Simulation summary

At the r2SCAN+rVV10 shifted to the HSE06 gap level, LiHgUCl₆ (lithium mercury uranium chloride) in P312 shows a refractive index perpendicular to the c axis at 589 nm of 1.59 and an index of refraction for c-polarized light (589 nm) of 0.96.
At the r2SCAN+rVV10 shifted to the HSE06 gap level, C₁₂H₈Cl₂N₄Ni in Fdd2 shows an index of refraction along a at a wavelength of 589 nm of 1.95, a refractive index along the b axis at 589 nm of 2.00 and an index of refraction for c-polarized light (589 nm) of 1.62.
According to r2SCAN shifted to the HSE06 gap, AgInCr₂O₈·2H₂O in P1̄ has an index of refraction at 589 nm for light polarized 36° from the c-axis of 2.13, a refractive index for 589 nm light polarised at an angle of 33° to the a-axis of 2.16 and a refractive index at 589 nm in a direction 52° from the b axis of 2.27.
At the r2SCAN shifted to the HSE06 gap level, Ba₃Pb₂B₃O₉Cl in C222₁ shows an index of refraction along a at a wavelength of 589 nm of 1.94, a refractive index along the b axis at 589 nm of 1.94 and an index of refraction for c-polarized light (589 nm) of 1.93.
According to r2SCAN+U shifted to the HSE06 gap, ZrFeSbO₆ in P312 has a refractive index perpendicular to the c axis at 589 nm of 2.16 and an index of refraction for c-polarized light (589 nm) of 2.11.
According to r2SCAN+rVV10 shifted to the HSE06 gap, Cs₂Sc₂ZrTe₆ (cesium scandium zirconium telluride) in C2/m has a refractive index n for 589 nm light polarised normal to (001) of 2.98, a refractive index along the b axis at 589 nm of 3.53 and an index of refraction along a at a wavelength of 589 nm of 3.60.
According to r2SCAN+rVV10 shifted to the HSE06 gap, K₂CdSnCl₆ (potassium cadmium tin chloride) in R3 has a refractive index perpendicular to the c axis at 589 nm of 1.95 and an index of refraction for c-polarized light (589 nm) of 1.92.
At the r2SCAN shifted to the HSE06 gap level, InZn₂AsO₆ in C2/c shows a principal refractive index at 589 nm (axis close to the bc-plane normal) of 1.96, a refractive index along the b axis at 589 nm of 2.00 and an index of refraction at 589 nm for light polarized 3° from the c-axis of 2.00.
According to r2SCAN shifted to the HSE06 gap, K₂Cu₂NpS₄ (potassium copper neptunium sulfide) in C2/m has a refractive index at 589 nm nearly normal to the ab plane of 2.41, a refractive index along the b axis at 589 nm of 2.89 and a refractive index for 589 nm light polarised at an angle of 5° to the a-axis of 3.52.
According to r2SCAN+U+rVV10 shifted to the HSE06 gap, CuFeBr₄ (copper iron bromide) in I4̄ has a refractive index perpendicular to the c axis at 589 nm of 3.00 and an index of refraction for c-polarized light (589 nm) of 3.59.
According to r2SCAN+rVV10 shifted to the HSE06 gap, RbLuSiS4 in Pnma has an index of refraction along a at a wavelength of 589 nm of 2.19, a refractive index along the b axis at 589 nm of 2.22 and an index of refraction for c-polarized light (589 nm) of 2.26.
At the r2SCAN shifted to the HSE06 gap level, CaZrO3 in Cmcm shows an index of refraction along a at a wavelength of 589 nm of 2.10, a refractive index along the b axis at 589 nm of 2.00 and an index of refraction for c-polarized light (589 nm) of 2.00. In the lab, CaZrO3 (orthorhombic perovskite, Pnma) shows a refractive index of 2.05 (at 589 nm, least principal value).
According to r2SCAN shifted to the HSE06 gap, BaSn2F6 in C2/c has an index of refraction along a at a wavelength of 589 nm of 1.78, a refractive index along the b axis at 589 nm of 1.80 and a refractive index n for 589 nm light polarised normal to (001) of 1.95.
At the r2SCAN shifted to the HSE06 gap level, KLiMnS₂ (potassium lithium manganese sulfide) in I4̄m2 shows a refractive index perpendicular to the c axis at 589 nm of 2.15 and an index of refraction for c-polarized light (589 nm) of 2.01.
At the r2SCAN+U shifted to the HSE06 gap level, Ce3AmZr4O14 in R-3m shows a refractive index perpendicular to the c axis at 589 nm of 2.07 and an index of refraction for c-polarized light (589 nm) of 2.13.
According to r2SCAN+U shifted to the HSE06 gap, ZnTi₂P₃O₁₂ in R3̄c has a refractive index perpendicular to the c axis at 589 nm of 1.87 and an index of refraction for c-polarized light (589 nm) of 1.53.
At the r2SCAN+U shifted to the HSE06 gap level, MnFe₃V₂P₆O₂₄ in P1 shows an index of refraction at 589 nm for light polarized 32° from the c-axis of 1.81, a refractive index at 589 nm in a direction 54° from the b axis of 1.85 and a refractive index for 589 nm light polarised at an angle of 16° to the a-axis of 1.90.
At the r2SCAN+rVV10 shifted to the HSE06 gap level, C₂H₈CdN₄O₈Re₂S₂ in P1̄ shows an index of refraction at 589 nm for light polarized 31° from the c-axis of 1.89, a refractive index at 589 nm in a direction 39° from the b axis of 1.99 and a refractive index for 589 nm light polarised at an angle of 58° to the a-axis of 2.03.
According to r2SCAN shifted to the HSE06 gap, CdRb₂P₂O₆ in R3̄m has a refractive index perpendicular to the c axis at 589 nm of 1.72 and an index of refraction for c-polarized light (589 nm) of 1.73.
According to r2SCAN shifted to the HSE06 gap, BaZrN2 in I-42d has a refractive index perpendicular to the c axis at 589 nm of 2.66 and an index of refraction for c-polarized light (589 nm) of 2.53.
According to r2SCAN+rVV10 shifted to the HSE06 gap, Rb₃Nd₂AcS₆ (rubidium neodymium actinium sulfide) in C2/m has a refractive index n for 589 nm light polarised normal to (001) of 2.14, a refractive index along the b axis at 589 nm of 2.26 and an index of refraction along a at a wavelength of 589 nm of 2.26.
According to r2SCAN+rVV10 shifted to the HSE06 gap, C₄H₉Br₃FMnN in P2₁ has an index of refraction at 589 nm for light polarized 35° from the c-axis of 1.72, a refractive index for 589 nm light polarised at an angle of 14° to the a-axis of 1.74 and a refractive index along the b axis at 589 nm of 1.77.
According to r2SCAN shifted to the HSE06 gap, FeY₆Si₂S₁₄ in P3 has a refractive index perpendicular to the c axis at 589 nm of 2.48 and an index of refraction for c-polarized light (589 nm) of 2.46.
According to r2SCAN shifted to the HSE06 gap, BaPt₂S₄ (barium platinum sulfide) in P2₁/m has a refractive index n for 589 nm light polarised normal to (001) of 2.97, a refractive index along the b axis at 589 nm of 3.17 and an index of refraction along a at a wavelength of 589 nm of 3.42.
At the r2SCAN+rVV10 shifted to the HSE06 gap level, RhBr₂Cl in Fddd shows an index of refraction along a at a wavelength of 589 nm of 2.49, a refractive index along the b axis at 589 nm of 2.72 and an index of refraction for c-polarized light (589 nm) of 2.69.
According to r2SCAN shifted to the HSE06 gap, Na₄SrF₆ (sodium strontium fluoride) in R3̄c has a refractive index perpendicular to the c axis at 589 nm of 1.31 and an index of refraction for c-polarized light (589 nm) of 1.32.
According to r2SCAN+rVV10 shifted to the HSE06 gap, C₇H₃Li₂NO₄ in C2/c has a refractive index for 589 nm light polarised at an angle of 52° to the a-axis of 1.50, a refractive index along the b axis at 589 nm of 1.81 and an index of refraction at 589 nm for light polarized 33° from the c-axis of 1.86.
According to r2SCAN+rVV10 shifted to the HSE06 gap, Rb₂NaMgCl₅ (rubidium sodium magnesium chloride) in Cmc2₁ has an index of refraction along a at a wavelength of 589 nm of 1.62, a refractive index along the b axis at 589 nm of 1.63 and an index of refraction for c-polarized light (589 nm) of 1.62.
At the r2SCAN+rVV10 shifted to the HSE06 gap level, C₁₄H₂₆Cu₂N₄O₁₀ in P1̄ shows a refractive index for 589 nm light polarised at an angle of 33° to the a-axis of 1.55, a refractive index at 589 nm in a direction 27° from the b axis of 1.68 and an index of refraction at 589 nm for light polarized 43° from the c-axis of 1.72.
At the r2SCAN+rVV10 shifted to the HSE06 gap level, Co(C₂H₈N₂)(C₂O₄) in P1̄ shows a refractive index for 589 nm light polarised at an angle of 49° to the a-axis of 1.57, an index of refraction at 589 nm for light polarized 42° from the c-axis of 1.60 and a refractive index at 589 nm in a direction 3° from the b axis of 1.81.
According to r2SCAN+rVV10 shifted to the HSE06 gap, C₁₂H₁₂CrO₆ in R3c has a refractive index perpendicular to the c axis at 589 nm of 1.90 and an index of refraction for c-polarized light (589 nm) of 1.86.
At the r2SCAN+U shifted to the HSE06 gap level, Na₂Ni₃F₈ (sodium nickel fluoride) in C2/m shows a refractive index along a* (λ = 589 nm) of 1.44, an index of refraction for c-polarized light (589 nm) of 1.46 and a refractive index along the b axis at 589 nm of 1.47.